Calculated properties

V3O7 (space group Pmmn), neutral O vacancy (site 2 of 3), 40-atom cell / rVV10 (remark: doubtful: the moment doesn't fit the electron count, so bands are partly filled on this k-mesh) / computed widest DOS gap near the Fermi level EF: 1.444 eV / computed gap between the highest occupied and lowest unoccupied levels: 0.000 eV
tetragonal Pd4Ti (001) surface (space group I4/m), 3.8 Å thick film / PET-OMAD-S (machine-learned potential) / surface energy per unit area: 1.86 J/m^2
RhAu2Bi4 (space group C2/m), neutral Bi-on-Rh antisite, 28-atom cell / DFT-r2SCAN / density of electronic states g(E) within roughly 0.4 eV on either side of the Fermi level: 0.457 states/eV per atom
cubic rhenium trioxide, bromine substitutional on oxygen, 1 out of 24 / DFT-HSE06 / density of electronic states g(E) within roughly 0.4 eV on either side of the Fermi level: 0.211 states/eV per atom
cubic AlCoMn2 (space group F-43m), lead substitutional on aluminum, 1 out of 8 / MACE-MPA-0+D3(BJ) (machine-learned potential) / substitution energy E_sub: 3.01 eV
trigonal In2CaGe2 (11-20) surface (space group P-3m1), 4.4 Å thick film / DFT-r2SCAN / electron affinity: 3.89 eV
Rb2HgGeSe4 (space group I-4) / DFT (LDA) / computed band gap: 1.00 eV
RhPt (space group P4/nmm), (001) surface, 7.7 Å film / PBEsol+DMFT / long-time d-shell moment in the paramagnet (maximum over sites): 0.160 μB / highest instantaneous on-site magnetic moment of the d electrons: 1.312 μB / quasiparticle mass enhancement: 1.152